The (110) surface plane of ZrCd in P4/nmm (6.5 Å thin film) was studied in r²SCAN+rVV10, where its DOS near EF (about ±0.2 eV) equals 1.256 states/eV per atom.
Within r²SCAN+D4, CsNa2H3 in Immm is found to have a computed widest DOS gap near the Fermi level EF of 3.432 eV and a computed electronic gap between occupied and empty levels of 3.432 eV.
Within LDA, Ti2Pt3Zn2 in R-3m (remark: doubtful: it includes the strain energy of another functional's geometry) is found to have an E_form of -0.66 eV atom⁻¹.
Within r²SCAN+D3(BJ), a neutral Te-on-Ti antisite (TeTi) (next to 6 Se) in ZrTiSe3Te in Pm (24 atoms per supercell) is found to have a DOS near EF (about ±0.4 eV) of 0.246 states/eV per atom.
Within r²SCAN, a sheet of CdMn2Br6 is found to have a largest single-site spin moment (m_max) of 4.624 μB.
Within rev-vdW-DF2, a sheet of TeP2O6F2 in P-3 (2 ML) is found to have an electron affinity (EA) of 3.82 eV.
Within PBEsol, PtSTe in P2_1/m is found to have a DOS near EF (about ±0.4 eV) of 0.338 states/eV per atom.
Within PET-MAD-S 1.6 (machine-learned potential), the (100) surface plane of Cu2SnS3 in Cmc2_1 (11.4 Å thin film) is found to have a surface energy γ of 0.30 J m⁻².